TlCa7Ag16Se16 [P-3m1] by r²SCANh -> magnetization M 0.01 Bohr magnetons per atom
NdScSb [I4/mmm] by r²SCAN (remark: 4f moments left out) -> magnetization M 0.00 Bohr magnetons per atom